{"formula": "NiCoPd8Fe6", "sg": "Cmmm", "xc": "PBEsol", "volume [Å^3/atom]": 13.1}
{"formula": "AgRbC2", "sg": "P4/mmm", "xc": "PET-OMat-S (machine-learned potential)", "volume [Å^3/atom]": 28.0}
{"formula": "Zn2HgS3", "sg": "R3m", "xc": "Stillinger-Weber (force field)", "volume [Å^3/atom]": 21.5}
{"formula": "Sn3ScMg2", "sg": "Cmmm", "xc": "r2SCAN", "volume [Å^3/atom]": 22.9}